Calculations on the B-on-Si defect in atomic layer 2 (site 1, next to 4 Si atoms) of the Si/amorphous Ti0.50Si0.50 junction, sample 23 with a tunnelling model on HSE06+SOC yield a log10(contact resistivity in ohm-cm²) of -8.90.

With DFT-r2SCAN, we obtain for Se for Si in plane 2 (site 1, with 4 Si as neighbours) at a contact of amorphous Ti0.50Si0.50 on Si, sample 14 a dopant-induced volume change ΔV of -3.22 Å3, a residual energy following removal of the dopant impurity of 0.00020 eV and a magnitude of the irreversible volume change left after dopant removal of 0.12 Å3.

With RPA (VASP), we obtain for O adsorbed on monolayer Re on Pt(111) under -3% strain an incremental adsorption energy of O from 1/2 to 1 ML coverage of -2.85 eV.

With DFT-HSE06, we obtain for a-SiO2 model B with B migrating along O-Si(IV)-O around site 1 (Si-O-Si = 117° and 130°) a defect formation energy relative to the atom in c-Si of 3.02 eV, a reaction energy of the hop of -0.160 eV and a migration barrier of 1.99 eV.